crystal, space group, theory, mean interband ε″ (800–2500 nm)
Ba2MgZn3Si4, "P-4m2, tetragonal", r2SCAN, 14
La2Pd3Au, "Fmmm, orthorhombic", r2SCAN, 23
HoMo6S8, R-3, r2SCAN, 2.9
Ba2PdBi3, "Pmm2, orthorhombic", r2SCAN+rVV10, 18